First-principles data

With r2SCAN meta-GGA, we obtain for In$_{2}$PtBa$_{8}$ (space group C2/m, monoclinic) a bulk modulus of elasticity of 11.0 GPa. Calculations on LaBaSb (space group I4/mmm, tetragonal) with r2SCAN+rVV10 yield a bulk modulus of elasticity of 34.8 GPa.